Computed values

According to TASK, an O vacancy near the interface of orthorhombic HfO2(100) on amorphous SiO2 (0.3 Å into the orthorhombic HfO2 from interface 2, at a site bonded to 2 Hf + 1 Si) (remark: one site in one model; shallow levels aren't counted; the defect moves or rebonds away from this site) has a stable charge with the Fermi level at the VBM of orthorhombic HfO2 of 2 e and a stable charge with the Fermi level at the CBM of orthorhombic HfO2 of -2 e.